Calculated properties

bare RuAl(110), surface Ru atom (bonded to 6 Al and 4 Ru, and to S and O of the adsorbate; 0.1 Å above the adsorbate-free surface's top heavy atom) beside reacted SOCl2 (split into OS (on Al and Ru) and 2 × Cl (on Al and Ru)), coverage 1.00 per nm² by r2SCAN+rVV10 (remark: other products may be lower) => min. Ru-Al bond distance 2.52 angstrom, longest Ru–Al bond length 2.71 angstrom, minimum bond distance r_min(Ru–Ru) 2.99 angstrom, maximum bond distance r_max(Ru–Ru) 3.01 angstrom, Ru(surface)-S(adsorbate) bond distance 2.26 angstrom, Ru(surface)-O(adsorbate) bond distance 2.32 angstrom